First-principles data

compound  space group  case  theory  remark  surface energy [J/m2]
RhCo2Ni  P4mm  (110) surface, 7.2 Å film  hybrid DFT (HSE06)  doubtful: it includes the strain energy of another functional's geometry  1.50
TiNi4Al5(110)  P4/mmm, no. 123  8.1 Å film  DFT (PBEsol)  -  1.83